DFT results

At the r2SCAN+rVV10 level, C₁₈H₁₅ISn (P1̄, no. 2) shows a calculated direct band gap with SOC of 3.80 eV.

At the r2SCAN+rVV10 level, SrI₂ (strontium iodide) (Pbca, no. 61) shows a calculated direct band gap with SOC of 4.14 eV.

At the r2SCAN meta-GGA level, RaPb₂BrF₅ (P4/nmm, no. 129) shows a calculated direct band gap with SOC of 3.51 eV.

At the r2SCAN meta-GGA level, K2Pb(CO3)2 (R-3m) shows a calculated direct band gap with SOC of 3.68 eV.

According to r2SCAN meta-GGA, Cs₃Ac(PO₄)₂ (P2₁/m, no. 11) has a calculated direct band gap with SOC of 5.82 eV.

At the r2SCAN+rVV10 level, ordered K₁.₅Na₀.₅TlBr₃ (C2/m, no. 12) shows a calculated direct band gap with SOC of 3.69 eV.

According to r2SCAN+rVV10, C₅H₉BrI₅N₅O (P1̄, no. 2) has a calculated direct band gap with SOC of 1.88 eV.

At the r2SCAN+rVV10 level, BiN₃S₄Cl₄ (P1̄, no. 2) shows a calculated direct band gap with SOC of 2.38 eV.

According to r2SCAN+rVV10, Tl₂InPaS₅ (Cmc2₁, no. 36) has a calculated direct band gap with SOC of 0.72 eV.

According to r2SCAN+rVV10, TlAgB₂Br₈ (R3̄, no. 148) has a calculated direct band gap with SOC of 3.65 eV.

According to r2SCAN+rVV10, Rb2NaPaTe4 (P2/m) has a calculated direct band gap with SOC of 0.84 eV.

At the r2SCAN+rVV10 level, CsAcMgS₃ (P2₁/m, no. 11) shows a calculated direct band gap with SOC of 3.40 eV.

At the r2SCAN+rVV10 level, RbNa₂SbCl₆ (R3, no. 146) shows a calculated direct band gap with SOC of 3.73 eV.

At the r2SCAN+rVV10 level, CdZn4Te4Se (Imm2) shows a calculated direct band gap with SOC of 1.33 eV.

According to r2SCAN+rVV10, K₆HgBr₈ (R3̄, no. 148) has a calculated direct band gap with SOC of 2.72 eV.

According to r2SCAN meta-GGA, HfAs₂O₇ (hafnium pyroarsenate) (C2/c, no. 15) has a calculated direct band gap with SOC of 4.74 eV.